{"formula": "InGaSSe", "sg": "P3m1, #156", "case": "-0.75% biaxial strain in the (0001) plane", "xc": "PBEsol on HSE06 bands + spin-orbit coupling", "directionally averaged electron mobility at room temperature [cm²/(V s)]": 533.7, "electron mobility (strain-plane average, 300 K) [cm²/(V s)]": 500.0, "μn (300 K, normal to strain plane) [cm²/(V s)]": 601.1, "isotropically averaged hole mobility (T = 300 K) [cm²/(V s)]": 70.36, "average μh in the strain plane at room temperature [cm²/(V s)]": 23.73, "hole mobility perpendicular to the strained plane at room temperature [cm²/(V s)]": 163.6}
{"formula": "B4Al3NP6", "sg": "R3m, #160", "xc": "GGA-PBEsol", "remark": "without LO-TO splitting", "ω_max(Γ) [cm⁻¹]": 868}
{"formula": "InAl3P2As2", "sg": "P-4m2, #115", "case": "+2% uniaxial strain along [110]", "xc": "r2SCAN meta-GGA", "cell length a [Å]": 4.039, "lattice parameter c [Å]": 11.29, "theoretical density [g/cm3]": 3.676, "⟨dNN⟩ [Å]": 2.442, "shortest Al–neighbor distance in the first coordination shell [Å]": 2.406, "longest Al–X distance (X = first-shell neighbor) [Å]": 2.449}
{"formula": "RhCo4", "sg": "R-3m, #166", "xc": "PET-OMat-S (machine-learned potential)", "formation energy from the elements [eV atom⁻¹]": 0.07}
{"formula": "Na2SnCl6", "sg": "P-31m, #162", "xc": "SevenNet-0 (machine-learned potential)", "volume per atom [Å³ per atom]": 26.7}
{"formula": "Lu2In3Ga3N8", "sg": "P3m1", "xc": "HSE06 hybrid DFT", "calculated minimum direct energy gap [eV]": 1.586}
{"formula": "NaAlAsH", "sg": "P63mc, #186", "xc": "r2SCAN+D3(BJ)", "calculated minimum direct energy gap [eV]": 3.149}
{"formula": "MgHg6Se5Te2", "sg": "R3m, #160", "xc": "SevenNet-l3i5 (machine-learned potential)", "volume per atom [Å³ per atom]": 32.2}
{"formula": "Mg2B", "sg": "R-3m", "xc": "BLYP", "formation energy from the elements [eV atom⁻¹]": -0.08}
{"formula": "1T-TaS2", "xc": "DFT-LDA", "near-Fermi-level density of states (DOS, window half-width ≈ 0.2 eV) [states/eV per atom]": 0.452, "avg. Fermi velocity vF [10⁵ m/s]": 5.792}
{"formula": "Co3Si", "sg": "P63/mmc, #194", "case": "+3% biaxial strain in the (10-10) plane, other dimensions held", "xc": "GGA-PBEsol", "remark": "without LO-TO splitting", "ω_max(Γ) [cm⁻¹]": 328}
{"formula": "In3GaAlSb5", "sg": "Imm2, #44", "xc": "GGA-PBEsol", "Voigt–Reuss–Hill shear modulus [GPa]": 23.51, "Young's modulus (Voigt–Reuss–Hill average) [GPa]": 60.27, "VRH Poisson's ratio": 0.282, "empirically predicted hardness HV [GPa]": 3.550, "speed of sound (longitudinal, polycrystalline) [km s⁻¹]": 3.781, "transverse sound velocity vt of the polycrystalline aggregate [km s⁻¹]": 2.085}